Calculated properties

Q: What does r2SCAN+SOC give for Ba$_8$Sr$_2$Ca intermetallic [P$\bar{1}$]?
A: The near-Fermi-level density of states (DOS, window half-width ≈ 0.4 eV) is 1.452 states/eV per atom.

Task: estimate the DFT-r2SCAN result for a (110) film of Ti3RhPt2 (about 8 Å thick ({110} on the underlying tetragonal axes), with Au for the outermost Pt).
Answer: near-Fermi-level density of states (DOS, window half-width ≈ 0.2 eV) 1.176 states/eV per atom

When CuFeS2 (I-42d) is measured, the formation enthalpy is -190.4 kJ/mol (tetragonal, 298 K).
Task: estimate the PET-OMat-S (machine-learned potential) result for CuFeS2 [I-42d] (remark: not the ground state).
Answer: formation enthalpy -0.29 eV/atom

Q: What does SevenNet-0 (machine-learned potential) give for a neutral Li vacancy in Rb2LiLuCl6 [Fm-3m] (40-atom cell, from the pure elements)?
A: The defect formation enthalpy ΔH$_f$ is 2.85 eV.

Task: estimate the r2SCAN+rVV10 result for PbB$_2$Se$_4$ (100) [I422] (11.1 Å thick film).
Answer: surface energy 0.38 J/m2

Q: What does DFT-PBEsol give for a substitutional P impurity at the N site in Mn$_2$PdN (manganese palladium nitride) [C2/m] (1 out of 8)?
A: The near-Fermi-level density of states (DOS, window half-width ≈ 0.4 eV) is 0.709 states/eV per atom, the spin polarisation in the vicinity of the Fermi level is 1.49 %, the net magnetic moment of the simulation cell (spin only) is 0.363 Bohr magnetons and the highest spin magnetic moment among all atomic sites is 2.634 Bohr magnetons.

Q: What does HISS give for Ag$_2$HgGeSe$_2$Te$_2$ [C2]?
A: The computed max. energy gap near E$_F$ is 0.807 eV and the computed HOMO-LUMO gap is 0.807 eV.

Q: What does rev-vdW-DF2 give for a sheet of BiSb$_3$Te$_6$ [Pm] (number of layers: 2)?
A: The hole effective mass m$_h$* harmonically averaged over directions is 0.221 m0.